We ran r²SCAN on Ba3Sc2O5S (P4/mmm) and found that its shortest Sc–O bond length is 1.98 angstrom, its shortest Ba–O bond length is 2.69 angstrom and its shortest Ba–S bond length is 3.41 angstrom.

When SrU2S5 (P21/c) is calculated with r²SCAN, the shortest U–S bond length is 2.66 angstrom and the shortest Sr–S bond length is 3.00 angstrom.

When LaIr2As2 (P4/nmm) is calculated with r²SCAN, the shortest Ir–As bond length is 2.45 angstrom and the shortest La–As bond length is 3.27 angstrom.

When Ba2ZnSi2O7 (C2/c) is calculated with r²SCAN, the shortest Si–O bond length is 1.60 angstrom, the shortest Zn–O bond length is 1.95 angstrom and the shortest Ba–O bond length is 2.69 angstrom.

When FeSb2O6 (P42/mnm) is calculated with r2SCAN+U, the shortest Sb–O bond length is 1.99 angstrom and the shortest Fe–O bond length is 2.07 angstrom.

When Ba3Si4P6 (P21/m) is calculated with r²SCAN, the shortest Si–P bond length is 2.24 angstrom and the shortest Ba–P bond length is 3.18 angstrom.

When Mn2Ti3O8 (C2/m) is calculated with r2SCAN+U, the shortest Ti–O bond length is 1.89 angstrom and the shortest Mn–O bond length is 2.14 angstrom.

When RbY3F10 (Fm-3m) is calculated with r²SCAN, the shortest Y–F bond length is 2.21 angstrom and the shortest Rb–F bond length is 2.80 angstrom.

When BaTa2O6 (P-31m) is calculated with r²SCAN, the shortest Ta–O bond length is 1.99 angstrom and the shortest Ba–O bond length is 2.73 angstrom.

When K2NaInAs2 (Ibam) is calculated with r2SCAN+rVV10, the shortest In–As bond length is 2.72 angstrom, the shortest Na–As bond length is 2.97 angstrom and the shortest K–As bond length is 3.40 angstrom.

We ran r²SCAN on CoGa2Se4 (I-4) and found that its shortest Co–Se bond length is 2.42 angstrom and its shortest Ga–Se bond length is 2.42 angstrom.

We ran r²SCAN on Y4Ga2O9 (P21/c) and found that its shortest Ga–O bond length is 1.81 angstrom and its shortest Y–O bond length is 2.19 angstrom.

When CaHfGe2O7 (C2) is calculated with r²SCAN, the shortest Ge–O bond length is 1.73 angstrom, the shortest Hf–O bond length is 2.05 angstrom and the shortest Ca–O bond length is 2.28 angstrom.

When Ba2ZrSnO6 (Fm-3m) is calculated with r²SCAN, the shortest Sn–O bond length is 2.07 angstrom, the shortest Zr–O bond length is 2.09 angstrom and the shortest Ba–O bond length is 2.95 angstrom.

When BaCe2ZnS5 (I4/mcm) is calculated with r²SCAN, the shortest Zn–S bond length is 2.29 angstrom, the shortest Ce–S bond length is 2.80 angstrom and the shortest Ba–S bond length is 3.40 angstrom.

When Ba2MoO3F4 (Cc) is calculated with r²SCAN, the shortest Mo–O bond length is 1.73 angstrom, the shortest Mo–F bond length is 2.08 angstrom and the shortest Ba–F bond length is 2.60 angstrom.